Calculated properties

According to HSE06, Ag1 Pt3 (Cmmm) has a formation energy of 0.0 eV/atom.

At the PBEsol level, Pt1 Rh2 Ru1 (I-4m2) (+1% uniaxial deformation along [001]) (remark: without LO-TO splitting) shows a maximum zone-center phonon frequency (no LO-TO splitting) of 217 cm^-1.

At the r²SCAN level, Ga2 K2 S2 Se1 Te1 (Pm) shows a hole effective mass (harmonic mean over directions) of 0.916 m_e.

According to PET-OMat-S (machine-learned potential), Ga1 In2 P3 (P3m1) has an isotropic average of the lattice thermal conductivity tensor at 300 K of 33.47 W/m·K, a lattice thermal conductivity perpendicular to the c axis at 300 K of 34.11 W/m·K, a lattice thermal conductivity in the c direction at 300 K of 32.18 W/m·K and an isotopically pure lattice thermal conductivity κ_pure at 300 K, averaged over x, y and z of 33.93 W/m·K.

At the HSE06 level, Mo1 Ti2 (Cmcm) shows a formation energy of 0.0 eV/atom.

According to r²SCAN, Au3 Hf1 S4 (P-43m) has a formation energy of -0.5 eV/atom.

At the PBEsol level, Ruddlesden-Popper Sr3Fe2O6 ([001]–[110] shear strain: +4.5%) (remark: not the ground state; without LO-TO splitting) shows a maximum zone-center phonon frequency (no LO-TO splitting) of 562 cm^-1.

According to r²SCAN, Cd1 Mg2 O3 (P-3m1) has an atomic volume of 11 A^3/atom.

According to PBEsol, lithium aluminum selenide (LiAlSe2) (I4/mcm) has a hole effective mass (harmonic mean over directions) of 0.642 m_e.

According to HSE06, Ni2Al2Ge (P-3m1) has a bulk modulus K of 150 GPa.

According to PET-OMat-S (machine-learned potential), Ag2 Cl6 Na1 Tl1 (R3) has an isotropic shear modulus μ (Hill approximation) of 4.87 GPa, a Hill-averaged Young's modulus of 13.79 GPa, a C11 of 35.78 GPa, a C12 of 26.85 GPa, a C13 of 20.89 GPa and a C33 of 35.98 GPa.

At the HSE06 level, Li1 N1 Se1 Sr2 (P4/mmm) shows a calculated band-gap energy of 1.1 eV.